Simulation summary

formula & space group & case & theory & remark & result \\
\hline
PtNiGeSi & Pm & -1.5% biaxial strain in the (001) plane & DFT (PBEsol) & - & density of states within about 0.2 eV of the Fermi energy 0.372 states/eV per atom \\
CoPt$_{3}$GeSi$_{3}$ & Pm & - & r2SCAN meta-GGA & - & density of states within about 0.2 eV of the Fermi energy 0.283 states/eV per atom \\
LiMgH$_{2}$ & P4/mmm & at 10 GPa & MS2 & - & density of states within about 0.2 eV of the Fermi energy 0.192 states/eV per atom; average Fermi velocity 6.636 10⁵ m/s \\
NbZrTi$_{2}$Si$_{4}$ & Pmmm & +0.8% uniaxial strain along [001] & DFT (PBE) & - & density of states within about 0.2 eV of the Fermi energy 0.527 states/eV per atom \\
Ta$_{2}$SiGe & Pmm2 & +1.5% uniaxial strain along [010] & DFT (PBE) & - & density of states within about 0.2 eV of the Fermi energy 0.359 states/eV per atom; average Fermi velocity 6.977 10⁵ m/s \\
NaNi$_{2}$ & Fd$\bar{3}$m & - & r2SCAN meta-GGA & doubtful & density of states within about 0.2 eV of the Fermi energy 0.684 states/eV per atom; Hill shear modulus 46.13 GPa; Young's modulus (Voigt–Reuss–Hill average) 116.6 GPa; elastic modulus C$_{11}$ 135.8 GPa; elastic modulus C$_{12}$ 55.71 GPa; elastic modulus C$_{44}$ 50.71 GPa \\
Mg$_{2}$Ag$_{3}$In$_{3}$ & P$\bar{6}$m2 & +2.4% biaxial strain in the (0001) plane & SCAN & - & density of states within about 0.2 eV of the Fermi energy 0.287 states/eV per atom \\
Hg$_{5}$Te$_{3}$S$_{2}$ & I4/mmm & - & DFT-LDA & - & density of states within about 0.2 eV of the Fermi energy 0.469 states/eV per atom \\